At the r2SCAN+rVV10 level, the band of the bend of CH bonded to two C (mixed with the C-C stretch of CH bonded to two C; the 2nd highest in wavenumber of 6 such; one mode per cell) at the reacting site after the step O-H* + SiPh(OMe)3 → O-SiPh(OMe)2* + MeOH on amorphous SiO2 surface with 4.1 OH groups per nm² (1.5 nm² surface cell) (remark: one small patch, and a learned potential made the glass; the product may have lower forms) shows a contribution of the assigned motion to the band of 63 %.

At the r2SCAN+rVV10 level, the band of the symmetric Si-Cl stretch of Cl bonded to Si (mixed with the motion of the slab's own bonds; Ge-Si stretch of Si bonded to three Cl and Ge; the lower in wavenumber of 2 such; one mode per cell) at the reacting site after the step SiHCl3(g) → SiCl3* + H* (at the two atoms of one dimer (bare Si and bare Ge)) on clean Si(001)-(2×1) surface (2.4 nm² surface cell) (remark: the product may have lower forms; less sure, as it couples to atoms that were held) shows a contribution of the assigned motion to the band of 23 %.

At the r2SCAN+rVV10 level, the band of the bend of OH bonded to Ga and Hf (mixed with the rock of CH3 bonded to C; the higher in wavenumber of 2 such; one mode per cell) at the reacting site after the step O-H* + GaEt3 → O-GaEt2* + C2H6 on hydroxylated m-HfO2(-111) surface (OH coverage: 2.3 nm⁻² terminal, 2.3 nm⁻² bridging) (1.3 nm² surface cell) (remark: the product may have lower forms) shows a contribution of the assigned motion to the band of 37 %.

According to r2SCAN+rVV10, the band of the wag of CH2 bonded to two C (mixed with the bend of CH bonded to two C and Ru; C-C stretch of CH bonded to two C and Ru; one mode per cell) at the reacting site after the step N-H* + Ru(EtCp)(dmpd) → N-Ru(EtCp)* + Hdmpd (dmpd = 2,4-dimethylpentadienyl) on β-Si3N4(0001) covered with NH2 (6.0 nm⁻²) and NH (6.0 nm⁻²) (1.5 nm² surface cell) (remark: the product may have lower forms) has a contribution of the assigned motion to the band of 32 %.